DFT results

We ran PBE0-D3(BJ)//ωB97X-D3(BJ) on the gas-phase silylation reaction NbF5 + Si2Cl6 → Nb(SiCl3)F4 + SiCl3F (remark: not checked against measurements) and found that its activation enthalpy at 298 K (from separated reactants, singlet path) is 123.5 kJ/mol.

When tetragonal (P42/nmc) HfO2 with Y on 6.25% of the cation sites and Nb on 6.25% of the cation sites (stress-free, one quasi-random Hf28Y2Nb2O64 cell) is calculated with r²SCAN+rVV10 (remark: not checked against measurements; the tetragonal cell is distorted, and is tetragonal only on average; the cell is held, and may deform if free), the mean optical permittivity is 4.79.

When a H interstitial complexed with a Si vacancy in zinc-blende Si0.5Ge0.5 (an ordered alloy, charge 0, Cs symmetry, local vibrational mode: the 3rd highest of 3, a bend or wag of H across its bond to Ge) is calculated with r2SCAN meta-GGA, the share of the mode's kinetic energy (on the defect's H) is 0.89 and the angle of the motion from a ⟨110⟩ direction (for the defect's H) is 17 degrees.

When a surface Cu atom (bonded to 9 Cu, and to O of the adsorbate; 0.1 Å above the adsorbate-free surface's top heavy atom) beside intact adsorbed H2O2 on clean Cu(111) surface (at a coverage of 1.14/nm²) is calculated with PBEsol ΔSCF on r²SCAN+rVV10 geometries (remark: at best metastable, as a reacted form is lower), the core-level Cu 2p3/2 binding energy (from the Fermi level, calibrated to one measured line) is 932.46 eV and the core-level Cu 2p3/2 binding-energy shift (relative to the substrate's own line) is -0.35 eV.